DFT results

Task: estimate the HSE06 result for CoAu4Ni2Cu intermetallic [P4mm] (remark: doubtful: the cell isn't fully relaxed).
Answer: ΔEf 0.0 eV atom⁻¹

Task: estimate the SevenNet-l3i5 (machine-learned potential) result for Co4Ni3Ir intermetallic [P2/m].
Answer: ΔEf 0.0 eV atom⁻¹

Task: estimate the r2SCAN result for Hg2Pb3SSe4 [R3m].
Answer: ΔEf -0.4 eV atom⁻¹

Q: What does PBE+U give for sodium chromium nickel oxide (Na6CrNi5O12) [P-1]?
A: The ΔEf is -1.5 eV atom⁻¹.

Task: estimate the LDA result for C18H15IF3NO [P1] (remark: doubtful: it includes the strain energy of another functional's geometry).
Answer: ΔEf -0.3 eV atom⁻¹

Q: What does PBEsol give for EuMg2Ag4 intermetallic [I4/mmm]?
A: The ΔEf is -0.3 eV atom⁻¹.

Q: What does BEEF-vdW give for C12H12I4CuN2 [P-1]?
A: The ΔEf is -0.1 eV atom⁻¹.

Task: estimate the PET-OMat-S (machine-learned potential) result for Ce4Pt3AuIn2 intermetallic [Amm2].
Answer: ΔEf -0.9 eV atom⁻¹

Q: What does WC give for LiZrPdAl [P-43m] (remark: doubtful: it includes the strain energy of another functional's geometry)?
A: The ΔEf is -0.5 eV atom⁻¹.

Task: estimate the r2SCAN+rVV10 result for PbFBr [Cmcm] (starting from the P21/m structure).
Answer: ΔEf -1.9 eV atom⁻¹

Task: estimate the PBEsol result for MoTaV4Zr2Ge4 [I4mm].
Answer: ΔEf -0.5 eV atom⁻¹

Task: estimate the HSE06 result for ScMnGe [I4/mmm].
Answer: ΔEf -0.6 eV atom⁻¹